Calculated properties

a-Si4O5N2, one H2O molecule
functional: PBE0-D3(BJ) on r2SCAN+rVV10 geometries
remark: not checked against measurements; a learned potential made the glass; for the intact gas, which may also react with the glass
incorporation energy at the lowest-energy site (relative to the isolated gas species, negative if bound, median of 5 supercells): -0.59 eV

amorphous SiOₓ with x = 1.75 (modelled as Si40O70), one H2O molecule
functional: r2SCAN on r2SCAN+rVV10 geometries
remark: not checked against measurements; the glass is a bond-switching model
incorporation energy at the lowest-energy site (relative to the isolated gas species, negative if bound, median of 5 supercells): -0.42 eV

densified amorphous SiO2, one Ne atom
functional: r2SCAN on r2SCAN+rVV10 geometries
remark: not checked against measurements; the glass is a bond-switching model
incorporation energy at the lowest-energy site (relative to the isolated gas species, negative if bound, median of 5 supercells): -0.03 eV

amorphous Si3N4, one Ar atom
functional: r2SCAN on r2SCAN+rVV10 geometries
remark: not checked against measurements; a learned potential made the glass
incorporation energy at the lowest-energy site (relative to the isolated gas species, negative if bound, median of 5 supercells): 1.45 eV

hydrogen-free silicon oxycarbide glass with 9 atomic percent carbon (simulated as Si42C10O64), one HCl molecule
functional: r2SCAN on r2SCAN+rVV10 geometries
remark: not checked against measurements; the glass is a bond-switching model; for the intact gas, which may also react with the glass
incorporation energy at the lowest-energy site (relative to the isolated gas species, negative if bound, median of 5 supercells): -0.23 eV

a-SiOₓ (x = 1.5, Si44O66 model), one H2 molecule
functional: rev-vdW-DF2 on r2SCAN+rVV10 geometries
remark: not checked against measurements; the glass is a bond-switching model
incorporation energy at the lowest-energy site (relative to the isolated gas species, negative if bound, median of 5 supercells): -0.14 eV

organosilicate glass (SiCOH) with one methyl group to each Si (modelled as Si22C22O33H66), one Ne atom
functional: rev-vdW-DF2 on r2SCAN+rVV10 geometries
remark: not checked against measurements; the glass is a bond-switching model
incorporation energy at the lowest-energy site (relative to the isolated gas species, negative if bound, median of 5 supercells): -0.09 eV

fluorosilicate glass (SiOF) with 7% F (modelled as Si36F8O68), one N2 molecule
functional: r2SCAN on r2SCAN+rVV10 geometries
remark: not checked against measurements; the glass is a bond-switching model
incorporation energy at the lowest-energy site (relative to the isolated gas species, negative if bound, median of 5 supercells): -0.08 eV

a-HfSiO4, one H2 molecule
functional: PBE0-D3(BJ) on r2SCAN+rVV10 geometries
remark: not checked against measurements; a learned potential made the glass
incorporation energy at the lowest-energy site (relative to the isolated gas species, negative if bound, median of 5 supercells): -0.19 eV

amorphous sp²-bonded BN, one NH3 molecule
functional: PBE0-D3(BJ) on r2SCAN+rVV10 geometries
remark: not checked against measurements; the glass is a bond-switching model; for the intact gas, which may also react with the glass; in some cells counted from a lower form of the glass
incorporation energy at the lowest-energy site (relative to the isolated gas species, negative if bound, median of 5 supercells): -1.57 eV

amorphous SiN:H containing 20 at.% hydrogen (modeled as Si44N62H26), one He atom
functional: PBE0-D3(BJ) on r2SCAN+rVV10 geometries
remark: not checked against measurements; the glass is a bond-switching model
incorporation energy at the lowest-energy site (relative to the isolated gas species, negative if bound, median of 5 supercells): 0.01 eV

a-Si:H supercell of composition H12Si108 (hydrogen atomic fraction 10%), one CH4 molecule
functional: rev-vdW-DF2 on r2SCAN+rVV10 geometries
remark: not checked against measurements; a learned potential made the glass
incorporation energy at the lowest-energy site (relative to the isolated gas species, negative if bound, median of 5 supercells): 0.07 eV

borophosphosilicate glass (Si28B6P4O75, B:P:Si = 3:2:14), one Cl2 molecule
functional: rev-vdW-DF2 on r2SCAN+rVV10 geometries
remark: not checked against measurements; the glass is a bond-switching model
incorporation energy at the lowest-energy site (relative to the isolated gas species, negative if bound, median of 5 supercells): -0.39 eV

methyl-terminated OSG (SiCOH) with Me/Si ≈ 0.33 (Si30C10O55H30 cell), one Kr atom
functional: PBE0-D3(BJ) on r2SCAN+rVV10 geometries
remark: not checked against measurements; the glass is a bond-switching model
incorporation energy at the lowest-energy site (relative to the isolated gas species, negative if bound, median of 5 supercells): -0.25 eV

hydrogenated amorphous carbon (a-C:H) with 36% H (modelled as C96H54), one Kr atom
functional: PBE0-D3(BJ) on r2SCAN+rVV10 geometries
remark: not checked against measurements; the glass is a bond-switching model
incorporation energy at the lowest-energy site (relative to the isolated gas species, negative if bound, median of 5 supercells): -0.25 eV

low-k organosilicate glass (SiCOH) with a 2:3 CH3:Si ratio (Si27C18O45H54 supercell), one NH3 molecule
functional: r2SCAN on r2SCAN+rVV10 geometries
remark: not checked against measurements; the glass is a bond-switching model
incorporation energy at the lowest-energy site (relative to the isolated gas species, negative if bound, median of 5 supercells): -0.21 eV